Simulation summary

r²SCAN run on underdense amorphous InGaZnO4 of density 4.75 g/cm³, O atom (bonded to 1 In, 1 Ga and 1 Zn; to 2 In, 1 Ga and 1 Zn without the defect; 2.98 Å from the defect) at an O vacancy (charge 0; the missing O was bonded to 1 In, 1 Ga and 2 Zn; nearest metals Zn at 2.1 Å, Ga at 2.2 Å, In at 2.3 Å, Zn at 2.4 Å and Zn at 3.0 Å) (remark: not checked against measurements; a learned potential made the glass; with the core hole its sign may differ) finished: initial-state O 1s binding-energy shift (relative to its element's mean in the defect-free film) = 0.03 eV, initial-state O 1s binding-energy shift (relative to the same atom without the defect) = 0.13 eV